compound	system	theory	result
polar orthorhombic (Pca21) HfO2 with Sr on 3.12% of the cation sites and compensating vacancies on 1.56% of the O sites	(001) film at +2% biaxial strain, one quasi-random Hf31SrO63 cell	r²SCAN+rVV10	mean BEC of Sr 2.63 e; mean BEC of Hf 5.17 e; mean BEC of O -2.58 e
tetragonal P42/nmc ZrO₂ with Sr substituting 3.12% of the cation sites and charge-compensating vacancies on 1.56% of the O sites	polar-phase (001) in-plane lattice, ε∥ = -2%, this phase in its lowest-energy epitaxial orientation, single quasirandom Zr₃₁SrO₆₃ supercell	r²SCAN+rVV10	mean BEC of Sr 2.64 e; mean BEC of Zr 5.42 e; mean BEC of O -2.71 e